{"compound": "Mg2HgZnS4 (magnesium mercury zinc sulfide)", "space_group": "R3m", "method": "DFT-PBEsol", "remark": "doubtful", "εs": 9.9}
{"compound": "intermetallic AgInSn", "space_group": "Amm2", "method": "DFT-r2SCAN", "a-axis length [Å]": 3.056, "lattice parameter b [Å]": 3.485, "unit cell dimension c [Å]": 12.99, "density [g cm⁻³]": 8.192, "⟨dNN⟩ [Å]": 3.010}
{"compound": "Ca2AuB (calcium gold boride)", "space_group": "R3m", "method": "SevenNet-l3i5 (machine-learned potential)", "bulk modulus K [GPa]": 26}
{"compound": "BaMgZn2Ga2", "space_group": "P-3m1", "method": "DFT-PBEsol", "electronic density of states near the Fermi level (within about 0.2 eV) [states/eV per atom]": 0.432, "Voigt–Reuss–Hill shear modulus [GPa]": 33.16, "Young's modulus (Voigt–Reuss–Hill average) [GPa]": 82.10, "C11 [GPa]": 111.3, "C12 [GPa]": 32.98, "C13 [GPa]": 25.97}